Computed values

Within r²SCAN, G-phase MnAl12 (-0.75% biaxial strain in the (001) plane) is found to have a density of 3.131 g/cm³, a mean NN distance of 2.632 Å, a shortest Mn–neighbor distance in the first coordination shell of 2.628 Å, a longest Mn bond length in the first coordination shell of 2.640 Å and an out-of-plane strain ε⊥ for the (001) orientation of 0.386 %.
HfPtGe (Pnma) was studied in HSE12s+SOC, where its theoretical E_gap equals 0.00 eV.
AgAuGa2Te8 (P-1) was studied in LDA (remark: doubtful: it includes the strain energy of another functional's geometry), where its formation enthalpy equals -0.10 eV atom⁻¹.
Within revTPSS, SiI3At (Pmn21) (at 2 GPa) is found to have an orientationally averaged effective hole mass (harmonic average) of 0.800 m₀.